Q: What does r2SCAN+D3(BJ)-ATM give for Sc₂S₃ (C2/m, no. 12)?
A: The direction-averaged optical dielectric constant is 7.153 and the directionally averaged long-wavelength refractive index is 2.675.